Simulation summary

## thallium cadmium triiodide [Cmcm, no. 63]
DFT-r2SCAN results
remark: doubtful
conduction-band effective mass: 1.20 m0

## CdMgTe2 [R3m, no. 160], (0001) in-plane biaxial strain of -0.75%
GLLB-SC results
conduction-band effective mass: 0.14 m0

## TiHfSr2O6 [Pmm2, no. 25], shear strain of +1.5% between the [010] and [100] directions
DFT-PBEsol results
conduction-band effective mass: 1.50 m0

## Al4NP3 [R3m]
DFT-PBE results
conduction-band effective mass: 0.18 m0

## GeSiO4 [I-4], -2.4% biaxial strain in the (110) plane
DFT-PBEsol results
conduction-band effective mass: 0.54 m0

## Sn3GeO8 [Immm, no. 71], (100) in-plane biaxial strain of +0.5%
TPSS results
conduction-band effective mass: 0.19 m0

## ZnMg3O4 [R-3m, no. 166], (0001) in-plane biaxial strain of -3%
DFT-PBE results
conduction-band effective mass: 0.35 m0

## titania [Fm-3m, no. 225], lattice parameters set to ZrO2 values
LDA (VWN) results
conduction-band effective mass: 0.86 m0
experiment: unstrained TiO2 (anatase, I41/amd): electron mass = 1 m_e (smallest effective mass, slightly oxygen-deficient)

## InAl3O6 [Cm], +1.6% biaxial strain in the (001) plane
DFT-PBEsol results
conduction-band effective mass: 0.32 m0

## Y5InN6 [C2/m]
DFT-PBEsol results
conduction-band effective mass: 0.28 m0

## hexagonal lanthanum(III) oxide
DFT-PBE results
remark: doubtful
conduction-band effective mass: 1.45 m0

## PbGeCl6 [P312, no. 149]
revPBE results
remark: doubtful
conduction-band effective mass: 2.30 m0

## NaLi4F5 [I4/mmm, no. 139], shear strain of +1.12% between the [001] and [100] directions
mBJ results
conduction-band effective mass: 0.83 m0

## ZrHfSr2O6 [Pmna, no. 53]
DFT-PBE results
conduction-band effective mass: 0.64 m0

## AlGa3N4 [Cm, no. 8], (100) in-plane biaxial strain of +3%
DFT-PBE results
conduction-band effective mass: 0.17 m0

## Sr3BAsO3 [P6_3/mmc, no. 194]
r²SCAN+D3(BJ)-ATM results
conduction-band effective mass: 0.28 m0